Computed values

## N6SO2 [C2/c]
r²SCAN+rVV10 results
bulk modulus: 12 GPa

## I3Br [P-1]
r²SCAN+rVV10 results
net moment: 0.00 μB/atom

## C15 HfMo2
r²SCAN results
elongation of the equilibrium shape: 1
flatness of the equilibrium shape: 1
mean surface energy of the equilibrium shape: 2.90 J/m²
formation energy of a 5 nm particle: 0.230 eV per atom
sphericity of the equilibrium shape: 0.98

## HfCrSi [Pnma], (001) slab
r²SCAN results
work function: 3.94 eV